Simulation summary

Compound	Case	Theory	Remark	Result
β-Si3N4(0001) slab covered with 6.0 Cl/nm² and 6.0 NH/nm²	etch step (*N)SiCl3 + HCl(g) + H2O(g) → *NH + H2O(g) + SiCl4(g) (HCl breaking the last Si-N back bond, with H2O as the proton's relay; once the site has reacted with 2 HCl), 1.50 nm² surface cell	HSE06-D3(BJ)//r2SCAN+rVV10	includes the strain of a crowded layer; one edge is a state of the slab's back	computed thin-slab energy gap before the reaction step, taking surface states into account 5.01 eV; highest occupied level of the slab relative to the vacuum level before reaction -7.13 eV; E_LUMO (slab, before reaction, vs. vacuum) -2.12 eV; computed E_LUMO − E_HOMO of the reacted thin slab (surface states counted, any gas product removed) 5.00 eV; vacuum-referenced energy of the slab's highest occupied state after reaction and desorption of any volatile product -6.90 eV; slab LUMO energy vs. vacuum after reaction, with any gas-phase product removed -1.90 eV
H-terminated Si(110) (one H per surface Si atom)	etch step (*Si)SiCl3 → *SiCl + SiCl2(g) (SiCl2 leaving; once the site has reacted with 2 HCl), 1.25 nm² surface cell	r2SCAN+rVV10	its k-points omit Γ, so the gap may be too wide; other bonds change too	computed thin-slab bandgap (transition state, surface states included) 1.72 eV
amorphous SiO2 with an areal fluorine density of 4.1 atoms/nm²	etch step (*O)SiF3 + H(g) → *OH + SiF3(g) (H• breaking the last Si-O back bond, from the O side; once the site has reacted with 1 HF), pre-reaction Si–F 1.56/1.57/1.57 Å, Si–O 1.61 Å at the reacting Si, 1.61 Å bond cleaved, 1.45 nm² in-plane cell	HSE06-D3(BJ)//r2SCAN+rVV10	one edge is a state of the slab's back; one patch of a glass that a learned potential made; one site of one small amorphous model; the surface is metastable, as it has a lower form	computed thin-slab energy gap before the reaction step, taking surface states into account 7.62 eV; highest occupied level of the slab relative to the vacuum level before reaction -9.85 eV; E_LUMO (slab, before reaction, vs. vacuum) -2.23 eV; computed E_LUMO − E_HOMO of the reacted thin slab (surface states counted, any gas product removed) 7.56 eV; vacuum-referenced energy of the slab's highest occupied state after reaction and desorption of any volatile product -9.90 eV; slab LUMO energy vs. vacuum after reaction, with any gas-phase product removed -2.33 eV